First-principles data

Within DFT (r2SCAN), TlCo4S4 (Cmmm) is found to have a formation energy of -0.36 eV per atom. KBiP2O7 (P1) was studied in DFT (r2SCAN), where its computed band gap equals 4.97 eV. Cs2NaIrO4 (I4/mmm) was studied in DFT (r2SCAN), where its computed least direct gap equals 0.67 eV. Within DFT (r2SCAN), Hf2Ta2O9 (P21/c) is found to have a formation energy of -3.40 eV per atom. Within DFT (r2SCAN), ZrGeTe4 (Cmc21) is found to have a formation energy of -0.60 eV per atom. SbBr2Cl (Pnma) was studied in r²SCAN+rVV10, where its net magnetic moment equals 0.00 μB per atom. Within r²SCAN+rVV10, Tl2PdI4 (P21/c) is found to have a volume of 35.5 Å³ per atom. KTlBr2 (P4/mmm) was studied in PBEsol's harmonic phonons, and in part a learned potential's expansion of a structure that it relaxed and DFT didn't, where its zero-point shift of the gap equals -106 meV, its shift of the gap at 300 K from the static crystal's equals -231 meV and its change of the gap with temperature near 300 K equals -0.550 meV/K. Within r²SCAN+rVV10, K2PdBi2 (Cmcm) is found to have a density of 6.00 g/cm³ and a cohesive energy of 2.73 eV/atom. vanadium(III) oxide hydroxide (VO(OH)) (Pnma) was studied in r²SCAN+U+rVV10, where its formation energy equals -2.02 eV per atom. Within DFT (r2SCAN), EuAuSi (P-6m2) is found to have a shear modulus of 33 GPa and a Young's modulus of 86 GPa. Experiment gives ThO2 (Fm-3m) a band gap of 5.75 eV. ThO2 (Fm-3m) was studied in hybrid DFT (HSE06), where its computed band gap equals 6.13 eV. Within DFT (r2SCAN), BaNiS2 (P4/nmm) is found to have a largest atomic moment of 1.09 μB, a magnetisation of 0.00 T, a size of the spin polarisation at Fermi level of 0.0 % and a lead of parallel spins over the best other order of -48 meV per magnetic atom. Within r²SCAN+U, Cs2KTiF6 (Immm) (remark: the magnetic order is undecided) is found to have a largest atomic moment of 0.72 μB, a magnetisation of 0.06 T and a lead of parallel spins over the best other order of 0.0 meV per magnetic atom. Within r²SCAN+rVV10, TiMn4Ga2Sn (I4/mmm) is found to have a formation energy of -0.19 eV per atom. CeRhAs (I41md) was studied in DFT (r2SCAN), where its formation energy equals -1.23 eV per atom. Within hybrid DFT (HSE06), RbBiW2O8 (P-3m1) is found to have a computed band gap of 5.14 eV. Within diffusion Monte Carlo on cohesion (with LDA's fixed nodes), CsAgO (Cmcm) is found to have a cohesive energy by diffusion Monte Carlo of 2.75 eV per atom. Within hybrid DFT (HSE06), MgAlSe2Br (P3m1) is found to have a computed least direct gap of 2.73 eV. Tl4TeO5 (P-1) was studied in r²SCAN+rVV10, where its density equals 9.42 g/cm³ and its cohesive energy equals 3.60 eV/atom. BaMoF5 (C2/c) was studied in r²SCAN+U, where its formation energy equals -3.38 eV per atom. Within DFT (r2SCAN), Rb2CoH5 (P4/mmm) is found to have a formation energy of -0.18 eV per atom. LiMgFeF6 (Cmm2) was studied in r²SCAN+U, where its computed band gap equals 3.23 eV. Na2Ni3RuO8 (P-1) was studied in r²SCAN+U, where its formation energy equals -1.24 eV per atom.